Calculated properties

According to DFT-r2SCAN, a H–In defect pair (H_i–In_Hf) in monoclinic hafnium dioxide (P2_1/c) (overall spin moment 1 μB when the defect charge is -1, 0 μB when it is -2, metastable arrangement when it is -2) (remark: one charge is never the lowest (negative U); the pair isn't bound at some charges; one charge would lose its carrier to a band; such energies were too low in their lab check) has an E_abs for electron photoemission to the conduction band from q = -2 (vertical) of 0.27 eV.